Ag2HfI8 in C2/m by r²SCAN+rVV10 => volume per atom 40 Å^3/atom
ScIrCuSn in F$\bar{4}$3m by r2SCAN => volume per atom 17 Å^3/atom